Simulation summary

We ran GGA-PBEsol on CsGaCl3 [Pm-3m] (started as Pm-3m) and found that its density of states within about 0.2 eV of the Fermi level is 0.173 states/eV per atom, its shear modulus (Hill average) is 16.87 GPa, its Young's modulus (Hill average) is 43.80 GPa, its elastic constant C11 is 59.02 GPa, its elastic constant C12 is 24.72 GPa and its elastic constant C44 is 16.68 GPa. When NbV8Mo [C2/m, No. 12] is calculated with GGA-PBEsol, the density of states within about 0.2 eV of the Fermi level is 1.394 states/eV per atom, the shear modulus (Hill average) is 51.03 GPa, the Young's modulus (Hill average) is 141.2 GPa, the Poisson's ratio (Hill average) is 0.383, the longitudinal speed of sound in a polycrystal is 6.095 km/s and the transverse speed of sound in a polycrystal is 2.652 km/s. We ran OFR2 on AlTe3 [Cmcm, No. 63] and found that its density of states within about 0.2 eV of the Fermi level is 0.418 states/eV per atom. We ran HSEsol on Au2GaGe2 [Cmc2_1, No. 36] and found that its density of states within about 0.2 eV of the Fermi level is 0.209 states/eV per atom. When V [Im-3m, No. 229] (+2.25% [111] uniaxial strain) is calculated with HISS, the density of states within about 0.2 eV of the Fermi level is 1.257 states/eV per atom, the mean Fermi velocity is 5.241 10⁵ m/s, the energy relative to the unstrained cell is -4.487 meV/atom and the uniaxial stress, positive in tension is -3.519 GPa. When V2CrSi6 [C222, No. 21] is calculated with WC, the density of states within about 0.2 eV of the Fermi level is 0.572 states/eV per atom. When hexagonal Co3N (+1.6% equibiaxial strain in (10-10)) is calculated with HSE06, the density of states within about 0.2 eV of the Fermi level is 0.092 states/eV per atom, the spin polarisation near the Fermi level is 38.27 % and the largest spin moment on one atom is 1.499 μB. When Au [Fm-3m, No. 225] is calculated with MVS, the density of states within about 0.2 eV of the Fermi level is 0.258 states/eV per atom and the mean Fermi velocity is 14.83 10⁵ m/s. We ran vdW-DF-cx on HfZr4Zn [P4/mmm] (+1.5% biaxial strain in the (100) plane, other dimensions held) and found that its density of states within about 0.2 eV of the Fermi level is 1.364 states/eV per atom. When Ir5Ni3 [I-4m2, No. 119] (-2.4% biaxial strain in (001), no Poisson relaxation) is calculated with r²SCAN, the density of states within about 0.2 eV of the Fermi level is 1.404 states/eV per atom, the energy relative to the unstrained cell is 34.83 meV/atom and the mean in-plane stress, positive in tension is -19.39 GPa. We ran r²SCAN on HfZr3Ni2Ge2Si2 [Cm, No. 8] (-4.5% biaxial strain in (010), no Poisson relaxation) and found that its density of states within about 0.2 eV of the Fermi level is 0.463 states/eV per atom, its energy relative to the unstrained cell is 84.76 meV/atom and its mean in-plane stress, positive in tension is -20.68 GPa. When Hf2Si [I4/mcm, No. 140] is calculated with SCAN, the density of states within about 0.2 eV of the Fermi level is 0.377 states/eV per atom.